Simulation summary

rVV10 gives substitutional bismuth on the molybdenum site (Bi_{Mo}) (site 4 of 4) in Mo2S3Te (Pmm2) (substituted fraction x = 1/8) (remark: doubtful) a total magnetic moment per cell of 0.426 μ_B and a maximum site-projected spin moment of 0.077 μ_B.

PBEsol gives Fe substituting for Sc in Sc4C3 (I-43d) (1 in 16) a total magnetic moment per cell of 0.926 μ_B and a maximum site-projected spin moment of 0.798 μ_B.